Simulation summary

* amorphous InGaZnO4 (cooled at 270 K/ps), O atom (neighbours Zn at 1.91 Å (which has 3 O), In at 2.00 Å (4 O), In at 2.13 Å (5 O); 2.77 Å from the defect) at an O vacancy holding one H (charge +1; as H on metal; the missing O was bonded to 1 In, 1 Ga and 2 Zn; nearest metals Ga at 1.9 Å, Zn at 2.4 Å, Zn at 2.5 Å, In at 2.8 Å and Ga at 3.3 Å): HSE06 ΔSCF on r2SCAN geometries (remark: not checked against measurements; a learned potential made the glass; without the cell's charged background, about 0.2 eV higher per unit of positive charge) core-level O 1s binding-energy shift (relative to its element's mean in the defect-free film) -0.01 eV